| Compound | Symmetry | Theory | Result |
|---|---|---|---|
| YV2Ir2 | I4/mmm | r²SCAN | mean Bader charge on yttrium atoms 1.78 e; mean Bader charge on vanadium atoms 1.08 e; mean Bader charge on iridium atoms -1.97 e |
| Ba2ZnIn | Fm-3m | r²SCAN | volume per atom 36.7 A^3/atom |
| NbVGe4 | C2/m | r²SCAN | absolute value of eQV_zz/h at the vanadium nucleus 1.74 MHz; highest pure quadrupole resonance frequency of vanadium 0.336 MHz |
| MgV2Ir3Sb3 | Cc | r²SCAN | electron band mass 1.10 mₑ |